a shorted capacitor of polar (Pca21) Hf0.5Zr0.5O2 (111) between Pt(111) electrodes, 8 cation planes thick, ordered alloy, fcc Pt strained to fit the film, abrupt single-domain model, polarization counted from cubic fluorite, at the interface that the polarization points away from; r2SCAN+rVV10 (remark: not checked against measurements; an electrode reconstructed); N_contacts/A for O(film)–Pt(electrode) 6.6 per nm²; d_min(O_film–Pt_electrode) 2.02 Å; mean contact distance d(O_film–Pt_electrode) 2.10 Å; N_contacts/A for Hf(film)–Pt(electrode) 13.3 per nm²; d_min(Hf_film–Pt_electrode) 3.04 Å; mean contact distance d(Hf_film–Pt_electrode) 3.45 Å
tetragonal P4mm BaTiO₃ (001) grown on a SrO-terminated SrRuO₃(001) bottom electrode and capped with a Pt(001) top electrode, in short circuit, 17 cation planes thick, ending in TiO2, cubic perovskite SrRuO3 and fcc Pt strained to fit the film, abrupt single-domain model, polarized away from the top interface, at the interface that the polarization points away from; r2SCAN+rVV10 (remark: not checked against measurements); N_contacts/A for O(film)–Pt(electrode) 12.7 per nm²; d_min(O_film–Pt_electrode) 2.11 Å; mean contact distance d(O_film–Pt_electrode) 2.11 Å; N_contacts/A for Ti(film)–Pt(electrode) 25.4 per nm²; d_min(Ti_film–Pt_electrode) 2.93 Å; mean contact distance d(Ti_film–Pt_electrode) 2.93 Å